Calculated properties

With r2SCAN shifted to the HSE06 gap, we obtain for Li2GaAlSi2O8·2H2O (space group #4) a refractive index n (λ → ∞) of 1.53, a high-frequency dielectric constant of 2.33, a refractive index n (λ = 589 nm) of 1.54, a double refraction at long wavelengths of 0.024, a birefringence value (Δn) at λ = 589 nm of 0.024 and a V-number of 74.

With r2SCAN, we obtain for CaY2Al (space group P4/mmm) a saturation magnetisation μ_0M_s of 0.076 T and a degree of spin polarisation at the Fermi energy of 37 %.

With r2SCAN, we obtain for Sn2Ni9Fe (space group #123) a Fermi-level density of states g(E_F) in the presence of SOC of 0.41 per eV per atom.

Calculations on ThTlLiCl6 (space group #163) with r2SCAN+rVV10 yield a principal component of the electric field gradient at the lithium site of -0.018 ×10²¹ V/m², a η of the EFG at Li of 0.00, an unsigned quadrupole coupling constant (QCC) of Li of 0.018 MHz, a frequency of the uppermost Li NQR line of 0.009 MHz, a principal component of the electric field gradient at the thallium site of -1.39 ×10²¹ V/m² and a η of the EFG at Tl of 0.00.

With r2SCAN, we obtain for Ba8PtSi2O14 (space group C2/m) a hole effective mass along b of 4.7 m_e and a m_h* at 24° from [101] of 29 m_e.

With r2SCAN+rVV10, we obtain for TiK2GeS5 (space group #36) a d_NN(Ge–S) of 2.11 Å, a d_NN(Ti–S) of 2.16 Å and a d_NN(K–S) of 3.11 Å.

Calculations on TaNiAu (space group C2/m) with r2SCAN yield a d_NN(Ta–Ni) of 2.53 Å and a d_NN(Ni–Au) of 2.71 Å.

With r2SCAN+rVV10, we obtain for Na2TlYCl6 (space group R-3) an electron effective mass m* of 1.50 m_e.

With r2SCAN, we obtain for Zn8HfSc3 (space group #156) a ρλ product along the least favorable axis of 18.6 ×10⁻¹⁶ Ω m² and a degree of spin polarization of the current of -30 %.

With r2SCAN+rVV10, we obtain for Re2O4Cl5 (space group P1) an electron effective mass m* of 14.00 m_e.

With r2SCAN, we obtain for MgGa (space group Cmcm) a ħω_p of 6.66 eV, a √⟨v_F²⟩ of 10.7 ×10⁵ m/s, a ρ_0 × λ of 12.6 ×10⁻¹⁶ Ω m², a minimum plasma frequency of 4.86 eV, a maximum plasma frequency of 7.86 eV and a figure of merit ρλ along the optimal transport axis of 9.74 ×10⁻¹⁶ Ω m².

With r2SCAN, we obtain for PtCdSr3O6 (space group #167) a B/G of 1.93, a longitudinal speed of sound of 5.26 km s⁻¹, a transverse wave speed c_T of 2.91 km s⁻¹, an average sound velocity of 3.25 km s⁻¹, a Debye characteristic temperature of 399 K and a κ_min of 1.1 W/m·K.

Calculations on CrRb2Br6 (space group #225) with HSE06 yield a largest sphere-integrated Cr moment magnitude of 2.89 μ_B.

With r2SCAN+U, we obtain for FeZnAc2O6 (space group #12) a principal component of the electric field gradient at the actinium site of -6.86 ×10²¹ V/m² and a η of the EFG at Ac of 0.94.

With r2SCAN, we obtain for Al2Ga2SrBa (space group #99) an interband part of Im ε(ω) at a photon energy of 3 eV of 16 and an interband part of Im ε(ω) at a photon energy of 5 eV of 4.7.

With r2SCAN, we obtain for Pd2Pt3Ga (space group C2/m) an electron occupation of the 4d subshell per palladium atom of 9.3, a Pd 4d-band center vs. E_F (occupied states) of -2.60 eV, an electron occupation of the 5d subshell per platinum atom of 9.0, a Pt 5d-band center vs. E_F (occupied states) of -3.37 eV, an electron occupation of the 4s subshell per gallium atom of 1.1 and a Ga 4s-band center vs. E_F (occupied states) of -7.73 eV.